Simulation summary

gaseous SeH(hmds)⁺, doublet, cation of: (bis(trimethylsilyl)amido)hydridoselenium
functional: ωB97X-D3(BJ)
center–ligand internuclear distance R(Se–H): 1.473 Å
distance between the selenium and nitrogen atoms: 1.754 Å
hydrogen–selenium–nitrogen angle: 97 °